When diyttrium carbide (Y2C) (Cmcm, no. 63) is calculated with HSE06 hybrid DFT (remark: doubtful: it includes the strain energy of another functional's geometry), the energy relative to the R-3m structure is 91.35 meV/atom.